Calculated properties

magnesium zinc selenide (MgZnSe2) [R3m]; PBEsol; static dielectric constant 8.8
In3AlNAs3 [Cm]; PET-OMat-S (machine-learned potential) (remark: without LO-TO splitting); highest zone-center phonon frequency 584 cm⁻¹
CaPdP2O6 [R3]; HSE06; computed smallest direct gap 2.728 eV
SnPbSeTe [Pmn21]; r2SCAN+rVV10; computed smallest direct gap 0.834 eV
RhGaS [Pmn21], +1% uniaxial strain along [010]; rMS-RPBEl; computed smallest direct gap 0.569 eV
magnesium cadmium selenide (Mg2Cd3Se5) [I-4m2]; TASK; computed smallest direct gap 2.853 eV
potassium sodium thallium chloride (KNa2TlCl4) [P2/m]; HSE06; lattice constant a 7.342 Å; lattice constant b 4.234 Å; lattice constant c 7.521 Å; density 3.238 g/cm³; mean distance to the nearest neighbour 2.952 Å; β of the conventional cell 108.9 °
Ba4AuZn [P4/mmm]; PBEsol; density of states within about 0.2 eV of the Fermi level 1.086 states/eV per atom; shear modulus (Hill average) 10.93 GPa; Young's modulus (Hill average) 27.33 GPa; elastic constant C11 41.35 GPa; elastic constant C12 12.09 GPa; elastic constant C13 8.90 GPa
Ge3Si5 [P-4m2], ε_biax = +1.2% in the (110) plane; PBEsol; lattice constant a 3.907 Å; lattice constant c 11.13 Å; density 3.504 g/cm³; mean distance to the nearest neighbour 2.393 Å; shortest distance from Si to its first shell of neighbours 2.375 Å; longest distance from Si to its first shell of neighbours 2.408 Å
CaMgAgLa intermetallic [F-43m]; r²SCAN; lowest optical phonon at the zone centre (negative if imaginary) 65.82 cm⁻¹
α-Zr2N2S; PBEsol; formation energy -1.85 eV per atom
InAlBAs3 [Cm]; r²SCAN; longitudinal speed of sound in a polycrystal 5.443 km/s; transverse speed of sound in a polycrystal 3.166 km/s; elastic Debye temperature 378.6 K